Simulation summary

r2SCAN predicts that LiBiTi2O6 in P4mm has a calculated band gap of 2.87 eV.
HSE12s gives HgZnPb2Bi4 in No. 82 (in the unit cell of HgZnSn2Bi4) a calculated band gap of 0.00 eV.
HSE06 predicts that CsY2TlS4 in P-6m2 has a calculated smallest direct gap of 3.500 eV.
PBEsol predicts that fct iron platinum (remark: without LO-TO splitting) has a highest zone-center phonon of 240 cm-1.
PBEsol predicts that NaRhSe2 in No. 164 (remark: doubtful; without LO-TO splitting) has a highest zone-center phonon of 245 cm-1.
PET-OMAD-S (machine-learned potential) gives RbTlIn2Cl4 in No. 10 a shear modulus (Hill average) of 5.95 GPa, a Young's modulus (Hill average) of 16.35 GPa, a Poisson's ratio (Hill average) of 0.375, a longitudinal speed of sound in a polycrystal of 2.638 km/s, a transverse speed of sound in a polycrystal of 1.179 km/s and an elastic Debye temperature of 124.6 K.
r2SCAN predicts that SrLaCuIn in No. 216 has a density of states within about 0.2 eV of the Fermi level of 0.707 states/eV per atom, a mean Fermi velocity of 4.268 10⁵ m/s, a Drude plasma energy (mean over directions) of 4.055 eV and a resistivity times mean free path, ρλ (mean over directions) of 15.67 10⁻¹⁶ Ω m².
HSE06 gives Ta2Nb2AsN3 in No. 25 a calculated smallest direct gap of 0.783 eV.
HSE06 gives BSi2As in No. 122 a calculated band gap of 0.65 eV.
PBEsol predicts that MnCu5 in No. 65 has a bulk modulus of 156 GPa.
HSE06 gives Al3CuNi2 in Imma a longitudinal speed of sound in a polycrystal of 6.495 km/s, a transverse speed of sound in a polycrystal of 3.572 km/s and an elastic Debye temperature of 490.0 K.
LDA gives YPt2Ag in I4/mmm a volume of 17.2 Å³/atom.
PBEsol gives AgInGe2O6 in R3 a formation energy of -1.29 eV/atom.
r2SCAN predicts that SrMgS2O8 in No. 148 has a formation energy of -2.26 eV/atom.
HSE06+D3(BJ) predicts that InSbTe2Se in No. 11 has a formation energy of -0.15 eV/atom.
LDA gives ScAlGe in P-62m (remark: doubtful: it includes the strain energy of another functional's geometry) a formation energy of -0.60 eV/atom.